Simulation summary

1. cubic BaTe(100)/tetragonal SrO2(001) heterostructure, lattice match 2: r²SCAN+rVV10 with HSE06 band edges valence band discontinuity ΔEv (positive if higher in BaTe) 1.79 eV, conduction band discontinuity ΔEc (positive if higher in BaTe) -0.868 eV
2. Im-3m Fe(110) on Pnma LaGaO3(100): r²SCAN+rVV10 (remark: this method failed a lab check: work of separation) W_sep 2.07 J/m²
3. orthorhombic Gd3NbO7(010)/tetragonal ZrO2(001) stack: r²SCAN+rVV10 W_sep 1.85 J/m², shortest distance across the interface 2.10 Å, interfacial dipole 0.232 eV
4. F-43m ZnS(110) on Fd-3m MgSc2S4(110): r²SCAN+rVV10 with HSE06 band edges valence band discontinuity ΔEv (positive if higher in ZnS) 0.466 eV, conduction band discontinuity ΔEc (positive if higher in ZnS) 1.26 eV